Q: What does rev-vdW-DF2 give for BN* on Al-terminated RuAl(100)?
A: The net Bader charge on the adsorbate is -1.94 e, the work function change on adsorption (one adsorbate per 1.07 nm²) is 0.40 eV and the highest harmonic wavenumber of the adsorbate is 1365 cm-1.

Q: What does TASK give for a near-interface O vacancy with added NH, for a-HfO2 on a-In2O3 (2.0 Å deep in a-HfO2, measured from interface 1) (remark: one site in one model; shallow levels aren't counted; the passivant doesn't stay bonded at the defect; includes a wider rearrangement of the stack)?
A: The stable charge with the Fermi level at the VBM of amorphous In2O3 is 4 e and the stable charge with the Fermi level at the CBM of amorphous In2O3 is 0.00 e.

Task: estimate the r2SCAN-D4//ωB97X-D3(BJ) result for gaseous AlMe(OMe) (name: methoxo(methyl)aluminium) (remark: not checked against measurements).
Answer: vertical ionization energy 7.35 eV, adiabatic ionization energy 6.53 eV, vertical electron affinity 0.62 eV, adiabatic electron affinity 0.93 eV and anion vertical detachment energy 1.16 eV

Task: estimate the B2GP-PLYP-D3(BJ)//ωB97X-D3(BJ) result for the gas-phase dissociative electron attachment e⁻ + HMe-amd → CH3NHC(CH3)NCH2⁻ + H (parent molecule: N,N'-dimethylacetamidine) (remark: not checked against measurements).
Answer: thermochemical threshold energy at 0 K 3.52 eV

Task: estimate the harmonic transition-state theory on r2SCAN+rVV10//rev-vdW-DF2 result for SiI2N(CH3)2* → N(CH3)2* + SiI2* on the Si-terminated (10-11) surface of hexagonal MoSi2 (remark: the same calculation in rev-vdW-DF2 missed its lab check on barriers; the barrier may be too low, as DFT didn't follow the whole path).
Answer: log10 of the forward rate constant in s⁻¹ (200 °C) 8.9, log10 of the forward rate constant in s⁻¹ (300 °C) 9.7 and log10 of the forward rate constant in s⁻¹ (400 °C) 10.2

Q: What does ωB97X-D3(BJ) give for the pre-reaction complex in the gas-phase reaction of MoF6 with cyclo[NHSiH2NHSiH2] to give Mo(NHSiH2NHSiH2F)F5 (singlet; second reactant: a molecular model of a silazane ring of two Si; surface modeled: silicon nitride)?
A: The Mo-F distance (bond that the reaction breaks) is 1.86 Å, the Mo-F Mayer bond order (bond that the reaction breaks) is 0.92, the Si-N distance (bond that the reaction breaks) is 1.81 Å, the Si-N Mayer bond order (bond that the reaction breaks) is 0.85, the Mo-N distance (bond that the reaction forms) is 2.23 Å and the Mo-N Mayer bond order (bond that the reaction forms) is 0.62.

Task: estimate the r2SCAN-D4/SMD//B3LYP-D4 with no outer waters result for the aqueous conversion of [PbF(H2O)3]⁺ (distorted seesaw, singlet) to [PbF(H2O)4]⁺ (square pyramidal, singlet) (liquid water as the balancing species) (remark: not checked against measurements).
Answer: standard Gibbs energy change at 25 °C 7.6 kJ/mol

Task: estimate the transition-state theory on ωB97M-V//r2SCAN+rVV10 result for iodoethane adsorbed on methylated a-SiO2 (SiOCH model) with 2.8 Si-CH3 and 1.4 OH per nm² (1.45 nm² supercell) (remark: not checked against measurements; one patch of a glass that a learned potential made; the slab may have a lower form).
Answer: Arrhenius activation energy of molecular desorption (250 °C) 0.47 eV, log10 of the rate constant of molecular desorption in s⁻¹ (150 °C) 10.9, log10 of the rate constant of molecular desorption in s⁻¹ (250 °C) 12.0 and log10 of the rate constant of molecular desorption in s⁻¹ (350 °C) 12.7

Q: What does RPBE//r2SCAN+rVV10 give for the reaction HF(g) → F(surface) + 1/2 H2(g) on TiN(111), with a full layer of O in the places of the next N, after adsorbing 3.2 F per nm² (0.93 nm² cell) (remark: not checked against measurements; a rebuilt layer, which a real surface needn't reach)?
A: The mean reaction energy (from zero up to this coverage) is -1.39 eV.

Q: What does DFT-r2SCAN give for an O atom (bonded to 4 Zn; to 3 Zn without the defect; 2.80 Å from the defect) at interstitial H (charge -1; as H on metal; nearest metals Zn at 1.6 Å, Zn at 1.7 Å, Zn at 3.2 Å, Zn at 3.2 Å and Zn at 3.2 Å) in amorphous ternary oxide containing gallium and zinc in a mole ratio of 1 to 5 (remark: not checked against measurements; a learned potential made the glass; usually not the lowest form at this charge; without the cell's charged background, about 0.2 eV higher per unit of positive charge; with the core hole its sign may differ)?
A: The initial-state O 1s binding-energy shift (relative to its element's mean in the defect-free film) is -0.65 eV and the initial-state O 1s binding-energy shift (relative to the same atom without the defect) is -0.28 eV.

Q: What does DFT-PBEsol give for non-polar orthorhombic (Pbcn) HfO2 with Zn on 9.38% of the cation sites and compensating vacancies on 4.69% of the O sites (stress-free, one quasi-random Hf29Zn3O61 cell) (remark: not checked against measurements)?
A: The energy relative to the polar Pca21 phase is 111.7 meV per formula unit.

Task: estimate the r2SCAN + T-matrix and Boltzmann transport result for P on N's site in BN [F-43m] (neutral, 1e20 defects/cm³) (remark: this method missed its lab check).
Answer: mean phonon-defect scattering rate (3 THz) 0.057 ns⁻¹, mean phonon-defect scattering rate (4 THz) 0.19 ns⁻¹, mean phonon-defect scattering rate (6 THz) 1.2 ns⁻¹, mean phonon-defect scattering rate (8 THz) 5.1 ns⁻¹, mean phonon-defect scattering rate (12 THz) 94 ns⁻¹ and mean phonon-defect scattering rate (16 THz) 120 ns⁻¹

Q: What does HSE06-D3(BJ)//r2SCAN+rVV10 give for the reaction [C8H17S]* + MoO2Cl2 → Cl* + [C8H17S]MoO2Cl at a full inhibitor layer of 1-octanethiol (bound by OctSH + OH* → C8H17S* + H2O; 4.5 per nm²) on amorphous Al2O3 with 7.2 OH/nm² (1.11 nm² supercell) (remark: not checked against measurements; one patch of a glass that a learned potential made; the slab has a lower form)?
A: The reaction energy (from the separated reactants to the adsorbed products) is -1.14 eV and the reaction energy (from the separated reactants to the separated products) is 0.17 eV.

Task: estimate the ωB97M-V/C-PCM//B3LYP-D4 result for Ge–Si bond oxidation in Ge(OH)2F-SiH3 (SiGe model cluster) by aqueous HO2⁻ (explicit solvation by 3 extra waters, 1 molar etchant, oxidation in more than one elementary step) (remark: this method missed its lab check; the change with temperature is unreliable; ωB97M-V's barriers for Ge and SiGe are far above those from measured etch rates).
Answer: log10 of the Eyring rate per bond in s⁻¹ (80 °C, 1 mol/L of etchant) 0.1

Q: What does DFT (LDA) give for wurtzite Al0.67Sc0.33N alloyed with Ga at 8.33% of the cation sites ((0001) thin film under +1% biaxial strain, one quasirandom Al28Sc16Ga4N48 supercell, monodomain state) (remark: not checked against measurements)?
A: The piezoelectric constant e33 is 3.21 C/m², the piezoelectric constant e31 is -0.80 C/m², the piezoelectric constant e15 is -0.20 C/m² and the piezoelectric constant e31,f of a clamped film is -3.46 C/m².

Task: estimate the LAK ΔSCF on r2SCAN geometries result for an In atom (with a share of the trapped electrons; neighbours O at 2.08, 2.35, 2.35 and 2.48 Å; nearest metal In at 2.87 Å; 2.06 Å from the defect) at an O vacancy holding one H (charge -1; as H on metal; the missing O was bonded to 3 In; nearest metals In at 2.1 Å, In at 2.1 Å, In at 2.2 Å, Ga at 3.3 Å and In at 3.3 Å) in amorphous In-Ga-Zn oxide (In:Ga:Zn = 2:1:2) (remark: not checked against measurements; a learned potential made the glass; metals trap two of the electrons, and in HSE06 such forms are almost never as stable as charge +1; without the cell's charged background, about 0.2 eV higher per unit of positive charge).
Answer: core-level In 3d binding-energy shift (relative to its element's mean in the defect-free film) -0.06 eV